- Ta<sub>2</sub>V<sub>3</sub>Ge (tantalum vanadium germanide) (P6<sub>3</sub>/mmc, #194), (10-10) surface plane: r2SCAN surface energy 2.42 J/m²
- Ni<sub>2</sub>GaGe<sub>3</sub> (nickel gallium germanide) (R3m, #160), (0001) surface plane, spin-restricted: r2SCAN surface energy 0.82 J/m²